formula  symmetry  case  method  isotropic hyperfine parameter A_iso of ¹⁴N [MHz]  ¹⁴N anisotropic hyperfine constant b (A∥ = a + 2b) [MHz]  e²Qq/h (¹⁴N) [MHz]  EFG asymmetry parameter η  Voronoi spin population of the atom [electrons]  s-projected spin magnetization within the atom's PAW sphere [electrons]
wurtzite GaN  P6_3mc, no. 186  As-As pair (As_N–As_N), charge +1, spin 1/2, about Cs symmetry, nucleus: N with 4 Ga at 1.92 to 1.96 Å, 3.32 Å from the atom with the most spin, mean of 2 alike  hybrid DFT (HSE06)  10.5  2.95  0.34  0.29  0.058  0.004